Calculated properties

With r²SCAN, we obtain for tetragonal FeCuO (#129) (remark: not the ground state) a magnetic moment per atom of 1.3 Bohr magnetons per atom.